Computed values

formula & case & method & remark & ⟨d$_{bond}$⟩ in cation layer 1 from the higher-E$_{vac}$ face [angstrom] & ⟨d$_{bond}$⟩ in cation layer 2 from the higher-E$_{vac}$ face [angstrom] & ⟨d$_{bond}$⟩ in cation layer 3 from the higher-E$_{vac}$ face [angstrom] & ⟨d$_{bond}$⟩ in cation layer 4 from the higher-E$_{vac}$ face [angstrom] & ⟨d$_{bond}$⟩ in cation layer 5 from the higher-E$_{vac}$ face [angstrom] & ⟨d$_{bond}$⟩ in cation layer 6 from the higher-E$_{vac}$ face [angstrom] \\
\hline
a free-standing (111) film of 8 cation layers cut from non-polar orthorhombic (Pbcn) Hf0.5Zr0.5O2 & indexed on a 4.9 × 5.7 × 5.2 Å cell, Hf and Zr in alternate planes, bare & r2SCAN+rVV10 & not checked against measurements; it may have no barrier to the lower form; only metastable & 2.052 & 2.088 & 2.088 & 2.089 & 2.090 & 2.088 \\